Calculated properties

H at an interstitial site in amorphous In-Ga-Mg oxide (In:Ga:Mg = 1:1:1 at. ratio)
functional: hybrid DFT (HSE06)
remark: a learned potential made the glass; not checked against measurements; the RPA puts such levels lower in energy; some of its traps are shallow in r2SCAN, and may ionise in a larger cell
standard deviation of the ε(+1/-1) transition level across defect sites: 0.19 eV
σ[ε(+1/-1)] over sites, any downhill hops included for each charge state: 0.18 eV

O vacancy in low-density a-InGaZnO4 (density 5.24 g/cm³)
functional: HISS
remark: a learned potential made the glass; not checked against measurements
standard deviation of the ε(+2/0) transition level across defect sites: 0.45 eV

N on O's site in amorphous In-Ga oxide (In:Ga = 1:5)
functional: DFT (r2SCAN)
remark: a learned potential made the glass; not checked against measurements, and a related check on crystals missed; a single hole may be bound too weakly
standard deviation of the ε(+1/0) transition level across defect sites: 0.39 eV
standard deviation of the ε(0/-1) transition level across defect sites: 0.41 eV
intersite standard deviation of the height of the (+1/0) level above the top of the valence band: 0.35 eV
intersite standard deviation of the height of the (0/-1) level above the top of the valence band: 0.39 eV

interstitial H in amorphous In-Y oxide (In:Y = 5:1)
functional: HSE06 (relaxed in HSE06)
remark: a learned potential made the glass; not checked against measurements; the RPA puts such levels lower in energy
intersite standard deviation of the (+1/-1) level position (hydride centres only in the -1 state): 0.26 eV

amorphous indium scandium oxide (In:Sc = 5:1 in atomic ratio) with interstitial hydrogen
functional: DFT (r2SCAN)
remark: a learned potential made the glass; not checked against measurements; the RPA puts such levels lower in energy; some of its traps are shallow in r2SCAN, and may ionise in a larger cell
standard deviation of the ε(+1/-1) transition level across defect sites: 0.24 eV
σ[ε(+1/-1)] over sites, any downhill hops included for each charge state: 0.27 eV

an O vacancy in amorphous In-Mg-Zn oxide (In:Mg:Zn = 3:1:2)
functional: HSE06 (relaxed in HSE06)
remark: a learned potential made the glass; not checked against measurements; the RPA puts such levels lower in energy; leaves out sites that trap nothing; some of its traps are shallow in r2SCAN, and may ionise in a larger cell
standard deviation of the ε(+2/0) transition level across defect sites: 0.28 eV
σ[ε(+2/0)] over sites, any downhill hops included for each charge state: 0.14 eV
σ of the (+2/0) transition level over sites, same site for both charge states: 0.23 eV

H at an interstitial site in amorphous In-Al-Zn oxide (In:Al:Zn = 3:1:2 at. ratio)
functional: HSE06 (relaxed in HSE06)
remark: a learned potential made the glass; not checked against measurements; the RPA puts such levels lower in energy; some of its traps are shallow in r2SCAN, and may ionise in a larger cell
standard deviation of the ε(+1/-1) transition level across defect sites: 0.22 eV
σ[ε(+1/-1)] over sites, any downhill hops included for each charge state: 0.19 eV

chlorine substituting for oxygen in amorphous indium zinc oxide with In:Zn = 5:1
functional: HSE06 (relaxed in HSE06)
remark: a learned potential made the glass; not checked against measurements; some sites trap no further electrons; some of its traps are shallow in r2SCAN, and may ionise in a larger cell
standard deviation of the ε(+1/-1) transition level across defect sites: 0.41 eV

O vacancy filled by one H in amorphous In-Si-Zn oxide, In:Si:Zn atomic ratio 3:1:2
functional: DD-PBE0
remark: a learned potential made the glass; not checked against measurements; some of its traps are shallow in r2SCAN, and may ionise in a larger cell; at some sites another trap is over 1 eV lower
standard deviation of the ε(+1/-1) transition level across defect sites: 0.22 eV
σ[ε(+1/-1)] over sites, any downhill hops included for each charge state: 0.19 eV

amorphous tin zinc oxide (Sn:Zn = 2:1 in atomic ratio) with interstitial hydrogen
functional: hybrid DFT (HSE06)
remark: a learned potential made the glass; not checked against measurements; the RPA puts such levels lower in energy
intersite standard deviation of the (+1/-1) level position (hydride centres only in the -1 state): 0.22 eV

amorphous tin zinc oxide (Sn:Zn = 1:1 in atomic ratio) with interstitial hydrogen
functional: DFT (r2SCAN)
remark: a learned potential made the glass; not checked against measurements; the RPA puts such levels lower in energy; some of its traps are shallow in r2SCAN, and may ionise in a larger cell
standard deviation of the ε(+1/-1) transition level across defect sites: 0.23 eV
σ[ε(+1/-1)] over sites, any downhill hops included for each charge state: 0.23 eV